Calculated properties

r2SCAN meta-GGA gives monoclinic K$_2$ReO$_4$ (C2/m) a splitting between the top valence band and the next same-spin band of 0.00 eV.